DFT results

Within rev-vdW-DF2, PtTaTe5 (Cmcm, #63) (+1.5% biaxial strain in the (010) plane) is found to have a density of states within about 0.4 eV of the Fermi level of 0.325 states/eV per atom, an energy relative to the unstrained cell of 5.682 meV/atom and a mean in-plane stress, positive in tension of 2.022 GPa. Ga7N2As3Sb2 (R3m, #160) was studied in DFT (PBEsol), where its density of states within about 0.4 eV of the Fermi level equals 0.161 states/eV per atom. Sn4Ni (P3_121, #152) was studied in DFT (PBEsol), where its density of states within about 0.4 eV of the Fermi level equals 0.445 states/eV per atom. Within DFT (PBEsol), Ti5BSn3 (P63/mcm) is found to have a density of states within about 0.4 eV of the Fermi level of 0.721 states/eV per atom. V3WO8 (Immm, #71) was studied in r2SCAN meta-GGA, where its density of states within about 0.4 eV of the Fermi level equals 0.359 states/eV per atom, its spin polarisation near the Fermi level equals 98.77 % and its largest spin moment on one atom equals 1.685 μB. Ca2SiTe4 (Imma) (Imma order with 46% unlike pairs) was studied in r²SCAN-L, where its density of states within about 0.4 eV of the Fermi level equals 0.416 states/eV per atom. Within DFT (PBEsol), Ga2Mn3NbC2 (P3m1, #156) (spins alternating (11-20) planes) is found to have a density of states within about 0.4 eV of the Fermi level of 0.812 states/eV per atom, a largest spin moment on one atom of 1.730 μB and an energy relative to the ferromagnetic start of 84.42 meV per Mn atom. Within DFT (PBEsol), Co4Zr3Ge4 (Immm, #71) is found to have a density of states within about 0.4 eV of the Fermi level of 0.734 states/eV per atom. Pt2HfNbSe8 (C2/m, #12) was studied in HSEsol, where its density of states within about 0.4 eV of the Fermi level equals 0.205 states/eV per atom. Within DFT-LDA, magnesium nitride chloride (P-6m2, #187) is found to have a density of states within about 0.4 eV of the Fermi level of 0.659 states/eV per atom. Al7Cu4Ir (Cmm2, #35) (at 16 GPa) was studied in DFT (PBEsol), where its density of states within about 0.4 eV of the Fermi level equals 0.299 states/eV per atom. Within HSE06 hybrid DFT, BiYTl2S4 (Cmmm, #65) (P2/m order with 62% unlike pairs) is found to have a density of states within about 0.4 eV of the Fermi level of 0.279 states/eV per atom. Within DFT (PBEsol), Pd6Ti2HfMg3 (Cmmm, #65) is found to have a density of states within about 0.4 eV of the Fermi level of 0.856 states/eV per atom. Sn2PN3 (P21) was studied in DFT-LDA, where its density of states within about 0.4 eV of the Fermi level equals 0.162 states/eV per atom. Ru2TaVO8 (Imm2) (+2.4% biaxial strain in the (010) plane, other dimensions held) was studied in DFT (PBEsol), where its density of states within about 0.4 eV of the Fermi level equals 0.441 states/eV per atom, its energy relative to the unstrained cell equals 22.97 meV/atom and its mean in-plane stress, positive in tension equals 13.65 GPa. Within HSE06 hybrid DFT, Ru4OsCrTi6 (Immm, #71) is found to have a density of states within about 0.4 eV of the Fermi level of 0.306 states/eV per atom, a spin polarisation near the Fermi level of -54.14 % and a largest spin moment on one atom of 3.060 μB. Sn7Nb10 (P-31m, #162) (on the lattice of Nb10Pb7) was studied in TM, where its density of states within about 0.4 eV of the Fermi level equals 0.655 states/eV per atom. Ni4Pt4Mn3 (Immm, #71) was studied in DFT (PBEsol) (remark: not the ground state), where its density of states within about 0.4 eV of the Fermi level equals 1.341 states/eV per atom, its spin polarisation near the Fermi level equals 12.72 % and its largest spin moment on one atom equals 3.167 μB. Within vdW-DF-cx, BaCa3Rh6Cu2 (R3m) (-3.6% uniaxial strain along [0001]) is found to have a density of states within about 0.4 eV of the Fermi level of 0.932 states/eV per atom. Within DFT-LDA, Cr2HfN (Cm, #8) (remark: doubtful: the result may owe much to the strain of another method's geometry) is found to have a density of states within about 0.4 eV of the Fermi level of 1.037 states/eV per atom. Ti2V2O7 (C2/m, #12) was studied in DFT (PBEsol), where its density of states within about 0.4 eV of the Fermi level equals 0.477 states/eV per atom, its spin polarisation near the Fermi level equals 92.57 % and its largest spin moment on one atom equals 1.766 μB. Within r2SCAN meta-GGA, PdRu3V8 (P4/mmm, #123) is found to have a density of states within about 0.4 eV of the Fermi level of 0.792 states/eV per atom, a spin polarisation near the Fermi level of 11.31 % and a largest spin moment on one atom of 1.195 μB. Pt3ReS8 (C2/m, #12) was studied in GFN1-xTB (tight binding), where its density of states within about 0.4 eV of the Fermi level equals 0.505 states/eV per atom. LaCrO4 (I41/a) (spins ferromagnetic) was studied in TASK, where its density of states within about 0.4 eV of the Fermi level equals 0.351 states/eV per atom, its spin polarisation near the Fermi level equals 100 % and its largest spin moment on one atom equals 1.118 μB. Within r2SCAN meta-GGA, PdGaAu2Zr8 (P422, #89) (on the lattice of Zr8Cu2GaPd) is found to have a density of states within about 0.4 eV of the Fermi level of 1.072 states/eV per atom. Within DFT-LDA, IrFeZr2 (P4/mmm, #123) (spins parallel) is found to have a density of states within about 0.4 eV of the Fermi level of 0.760 states/eV per atom, a spin polarisation near the Fermi level of 20.17 % and a largest spin moment on one atom of 1.052 μB. Sn3Si3C4Ge2 (Cm) was studied in LAK, where its density of states within about 0.4 eV of the Fermi level equals 0.095 states/eV per atom. TaW2 (P63/mmc) was studied in HSE06 hybrid DFT, where its density of states within about 0.4 eV of the Fermi level equals 0.552 states/eV per atom. Al4Pt5PdCa2 (Cmmm, #65) was studied in r2SCAN meta-GGA (remark: doubtful), where its density of states within about 0.4 eV of the Fermi level equals 0.251 states/eV per atom. Within DFT (PBEsol), NbTaAuSb3 (I2_12_12_1, #24) is found to have a density of states within about 0.4 eV of the Fermi level of 0.513 states/eV per atom. Within LDA (VWN), Ni6PtFe5 (Immm, #71) is found to have a density of states within about 0.4 eV of the Fermi level of 0.932 states/eV per atom, a spin polarisation near the Fermi level of -31.52 % and a largest spin moment on one atom of 2.634 μB. Y2FeCoGe4 (C2) (+0.75% biaxial strain in the (001) plane) was studied in HISS, where its density of states within about 0.4 eV of the Fermi level equals 0.386 states/eV per atom.